Simulation summary

Rh2ZrSn (space group I4/mmm)
functional: r2SCAN meta-GGA
net magnetization: 0.00 μB per atom

CrB-type YGe
functional: r2SCAN meta-GGA
net magnetization: 0.00 μB per atom